1. amorphous Al2O3 with 7.2 OH/nm², reaction O-H* + MoCl5 → O-MoCl4* + HCl at a full inhibitor layer of ethanethiol (bound by EtSH + OH* → C2H5S* + H2O; 4.5 per nm²), supercell area of 1.11 nm²: rev-vdW-DF2//r2SCAN+rVV10 (remark: not checked against measurements; an unconfirmed saddle; one patch of a glass that a learned potential made; the slab has a lower form) transition-state energy (relative to the separated reactants) 1.09 eV, activation barrier (from the adsorbed state) 2.14 eV, shift of the transition-state energy by the inhibitor (inhibited less uninhibited surface, each at its best site) 2.11 eV
2. amorphous HfO2 with 6.7 OH/nm², reaction HfCl4 → HfCl3* + Cl* at a full inhibitor layer of HCOOH (bound by HCOOH + OH* → CHO2* + H2O; 6.7 per nm²), less one molecule per cell,, supercell area of 1.19 nm²: HSE06-D3(BJ)//r2SCAN+rVV10 (remark: not checked against measurements; from a constrained structure, not a true saddle; one patch of a glass that a learned potential made) transition-state energy (relative to the separated reactants) -0.57 eV, activation barrier (from the adsorbed state) 0.82 eV, shift of the transition-state energy by the inhibitor (inhibited less uninhibited surface, each at its best site) 1.80 eV
3. clean ruthenium (0001) surface, reaction Ru(C6H6)(chd) → C12H13Ru* + H* (by C-H scission; Ru(C6H6)(chd) = (benzene)(1,3-cyclohexadiene)ruthenium) at a full inhibitor layer of butanethiol (bound by BuSH → C4H9S* + ½ H2; 5.7 per nm²), supercell area of 1.57 nm²: rev-vdW-DF2//r2SCAN+rVV10 (remark: not checked against measurements; a surface atom is drawn up, over an unknown barrier; from a constrained structure, not a true saddle) transition-state energy (relative to the separated reactants) 7.12 eV, activation barrier (from the adsorbed state) 7.60 eV, shift of the transition-state energy by the inhibitor (inhibited less uninhibited surface, each at its best site) 9.74 eV
4. amorphous Si3N4 surface with 4.3 NH2 nm⁻² and 4.3 NH nm⁻², reaction [C6H5S]* + MoCl5 → Cl* + [C6H5S]MoCl4 at a full inhibitor layer of benzenethiol (bound by PhSH + NH2* → C6H5S* + NH3; 3.4 per nm²), supercell area of 1.16 nm²: HSE06-D3(BJ)//r2SCAN+rVV10 (remark: not checked against measurements; from a constrained structure, not a true saddle; its edge-sharing tetrahedra may be unusually reactive; one patch of a glass that a learned potential made; the slab has a lower form) transition-state energy (relative to the separated reactants) 0.72 eV, activation barrier (from the adsorbed state) 1.36 eV
5. pristine (100) surface of TiN, reaction [C4H7O]* + Ru(dmbd)(CO)3 → [C4H7O]Ru(dmbd)(CO)2* + CO (Ru(dmbd)(CO)3 = tricarbonyl(2,3-dimethylbutadiene)ruthenium) at a full inhibitor layer of butanal (bound by butanal → C4H7O* + ½ H2; 5.6 per nm²), supercell area of 1.78 nm²: r2SCAN+rVV10 (remark: not checked against measurements; a spectator ligand has slipped on or left its metal) transition-state energy (relative to the separated reactants) 2.44 eV, activation barrier (from the adsorbed state) 3.05 eV, reaction energy (from the separated reactants to the adsorbed products) 2.45 eV, reaction energy (from the separated reactants to the separated products) 2.46 eV
6. amorphous SiO2 with 4.1 OH per nm², reaction O-[C3H9Si]* + Ir(acac)3 → O-Ir(acac)2* + [C3H9Si]acac (Ir(acac)3 = tris(acetylacetonato)iridium) at a full inhibitor layer of (dimethylamino)trimethylsilane (bound by SiMe3(NMe2) + H* → SiC3H9* + C2H7N; 2.8 per nm²), 1.45 nm² cell: optB88-vdW//r2SCAN+rVV10 (remark: not checked against measurements; from a constrained structure, not a true saddle; one patch of a glass that a learned potential made; the slab has a lower form) transition-state energy (relative to the separated reactants) 3.73 eV
7. bare Mo(110), reaction MoO2Cl2 → MoOCl2* + O* at a full inhibitor layer of 3-hexyne (bound by hexyne → C6H9* + ½ H2; 3.3 per nm²), 1.54 nm² cell: rev-vdW-DF2//r2SCAN+rVV10 (remark: not checked against measurements; from a constrained structure, not a true saddle; the top may be a constrained point on the way into the layer) transition-state energy (relative to the separated reactants) 0.50 eV, shift of the transition-state energy by the inhibitor (inhibited less uninhibited surface, each at its best site) 5.14 eV
8. clean copper (111) surface, reaction Ru(tmm)(CO)3 → Ru(tmm)(CO)2* + CO* (Ru(tmm)(CO)3 = tricarbonyl(trimethylenemethane)ruthenium) at a full inhibitor layer of iodoethane (bound by EtI → C2H5* + I*; 2.7 per nm²), less one molecule per cell,, supercell area of 1.48 nm²: r2SCAN+rVV10 (remark: not checked against measurements; the inhibitors move aside, over an unknown barrier) transition-state energy (relative to the separated reactants) -0.58 eV, activation barrier (from the adsorbed state) 0.20 eV, shift of the transition-state energy by the inhibitor (inhibited less uninhibited surface, each at its best site) 0.17 eV, reaction energy (from the separated reactants to the adsorbed products) -1.07 eV